We ran r2SCAN on LaCoAl4 (Pmma) (remark: metallic, and in good metals electrons carry most of the heat) and found that its electronic thermal conductivity by Wiedemann Franz at 300 K is 12.00 W/(m K), its Debye mean of the sound speeds is 4.10 km/s, its highest sound speed in any direction is 6.78 km/s, its lowest sound speed in any direction is 3.24 km/s, its acoustic impedance of a polycrystal is 28.8 MRayl and its least lattice thermal conductivity at 300 K by Cahill's model is 0.96 W/(m K). We ran r2SCAN on La3YO6 (Ia-3) and found that its volume is 18 Å³ per atom. We ran PBEsol on L21 MgNi₂Sb and found that its bulk modulus is 127 GPa. We ran DD-r2SCANH with spin-orbit coupling on Ca₃O₄Sr (Pm-3m) and found that its computed band gap is 6.4 eV.